First-principles data

Compound  Symmetry  Case  Method  Remark  Result
C₈H₈Fe₂N₈O₄S₂  P1̄  at 0.5 GPa  r2SCAN+D3(BJ)  doubtful: a label or description may not fit the structure that was computed  min. S–1NN distance 1.353 Å; first-shell S bond distance (max.) 1.353 Å
Ir-Co-Ag compound IrCo₅Ag₂  Amm2  -  MACE-MPA-0 (machine-learned potential)  without LO-TO splitting  highest phonon wavenumber at q = 0 (without LO–TO splitting) 235 cm^-1
Y3MnAl3SiGe  P-6  spins alternating (10-11) planes  r²SCAN  -  net magnetic moment μ 0.00 μ_B/atom
CaPdSn  P21/c  -  PBEsol  -  theoretical energy band gap 0.00 eV